Calculated properties

Crystal & Space group & System & Theory & Density of states within about 0.4 eV of the Fermi level [states/eV per atom] \\
\hline
Ga₆Al₂N₇P & P3m1, trigonal & - & HSE06 & 0.031 \\
Sn₄Si₄CGe₇ & Pm, monoclinic & neutral V_Si (site 3 of 4), 32-atom simulation cell & r2SCAN & 0.196 \\